{"formula": "tetragonal SrTiO3", "case": "V_Sr, charge -1, spin 1/2, about C1 symmetry, nucleus: Sr with 12 O at 2.62 to 2.87 Å, 2.72 Å from the atom with the most spin", "xc": "r2SCAN on HSE06 geometries", "remark": "this charge is never the stable one; some of the distortion may be the host's own", "CQ(⁸⁷Sr) [MHz]": 5.31, "site spin magnetisation (Voronoi-cell integration) [electrons]": -0.004}